Simulation summary

Formula	System	Functional	Remark	q$_{Hirshfeld}$(Mo) in the product [e]	Hirshfeld partial charge on Si at the reaction center of the product [e]
gas-phase reaction MoOCl4 + Si(CH3)(OSiH3)3 → Mo(OSi(OSiH3)3)(CH3)Cl4	second reactant: a molecular model of a methyl; surface modeled: a low-k organosilicate	ωB97X-D3(BJ)	the new group bends back onto the metal, which a surface may not allow	0.76	0.62